Calculated properties

Formula & Method & Remark & Transition-state energy relative to the adsorbed reactant [eV] \\
\hline
the reaction CH3C* → CH3* + C* on Ni(111) & rev-vdW-DF2 & this method missed its lab check & 1.95 \\